First-principles data

Q: What does SOGGA give for IrCo5Ti6 (Immm, no. 71)?
A: The density of states within about 0.4 eV of the Fermi level is 1.065 states/eV per atom, the spin polarisation near the Fermi level is 16.48 % and the largest spin moment on one atom is 0.939 μB.

Task: estimate the DFT (LDA) result for Sn at the As position (Sn_As) in Bi4As2Se3 (P-3m1, no. 164) (1 in 8) (remark: doubtful: it includes the strain energy of another functional's geometry).
Answer: substitution energy 0.8 eV

Q: What does DD-r2SCANH give for Tl3OAt (P63/mmc, no. 194)?
A: The computed widest gap near the Fermi level is 2.161 eV and the computed gap between filled and empty levels is 2.161 eV.

Q: What does HSE12s give for the Zn2Ca2SrSi2 (11-20) surface (R-3m, no. 166) (6.3 Å film)?
A: The work function is 3.5 eV.